{"formula": "SiO2 on Si0.75Ge0.25(001) pseudomorphic to Si", "case": "Ge atom (bonded to 4 Si at 2.41 to 2.70 Å; 2.1 Å from the defect's centre; 6.6 Å into the Si0.75Ge0.25 from the interface) at a Ge vacancy (charge -2; 7.7 Å into the Si0.75Ge0.25 from the interface) in a stack", "xc": "r2SCAN ΔSCF on HSE06 geometries", "remark": "atoms' shifts narrowly missed their lab check; one small model of the interface; the alloy is an ordered stand-in", "Ge 2p CLS vs. the same atom with the defect absent [eV]": -1.05}
{"formula": "pseudomorphic Si0.5Ge0.5 on Si(001)", "case": "Ge atom (bonded to 4 Si at 2.38 to 2.40 Å; 2.6 Å from the defect's centre; 7.7 Å into the Si0.5Ge0.5 from the other interface) at interstitial H (charge -1; 7.5 Å into the Si0.5Ge0.5 from the interface) in a stack", "xc": "PBEsol ΔSCF on HSE06 geometries", "remark": "atoms' shifts narrowly missed their lab check; one small model of the interface", "Ge 2p CLS vs. the same atom with the defect absent [eV]": -0.27, "Ge 2p binding-energy shift excluding final-state screening, vs. the same atom with no defect [eV]": -0.27, "final-state contribution to the Ge 2p core-level shift relative to the same atom without the defect [eV]": 0.00}
{"formula": "GeO2 on Ge(001)", "case": "Ge atom (bonded to 1 O at 1.80 Å and 2 Ge at 2.59 to 2.62 Å; 0.0 Å from the defect's centre; 0.3 Å into the Ge from the interface) at a Ge dangling bond (backed by two Ge and one O) (charge -1; 0.3 Å into the Ge from the interface) in a stack", "xc": "PBEsol ΔSCF on HSE06 geometries", "remark": "atoms' shifts narrowly missed their lab check; one small model of the interface", "Ge 2p BE shift (zero at the mean line inside defect-free Ge) [eV]": -0.54, "germanium 2p chemical shift excluding final-state screening, referred to the average photoemission line inside the Ge without the defect [eV]": -0.97, "screening contribution to the Ge 2p binding-energy shift with respect to the average inside the germanium without the defect [eV]": 0.43}